Calculated properties

* BaSr2Cd6N6 (P-31m): r²SCAN calculated band gap 0.00 eV
* orthorhombic CoPSe (Pca21), S substitutional on P, 1 of 8 replaced: MS0 (remark: doubtful: it includes the strain energy of another functional's geometry) substitution energy 0.79 eV
* monoclinic Sc5Al3N8 (P2/m), neutral Al-on-Sc antisite (site 3 of 4), 32-atom supercell: HISS calculated widest gap near the Fermi level 2.277 eV, calculated gap between filled and empty levels 2.277 eV
* rhombohedral ZrTa3C4 (R-3m): LAK density of states within about 0.4 eV of the Fermi level 0.273 states/eV per atom
* TbPo (Fm-3m), (110) surface, 9.0 Å film: GGA-PBEsol (remark: doubtful) density of states within about 0.2 eV of the Fermi level 4.135 states/eV per atom
* monoclinic Y4CTe2 (C2/m), (001) surface, slab thickness = 7.3 Å: HSE calculated band gap 0.00 eV
* monoclinic BaSr4O5 (C2/m), (010) surface, slab thickness = 7.3 Å: r²SCAN ionization energy 3.11 eV
* FePt2, (10-10) thin film, t ≈ 15 Å, outermost Fe atoms replaced with Mn: GGA-PBEsol density of states within about 0.2 eV of the Fermi level 0.715 states/eV per atom, spin polarisation near the Fermi level -29.92 %, largest spin moment on one atom 4.012 μB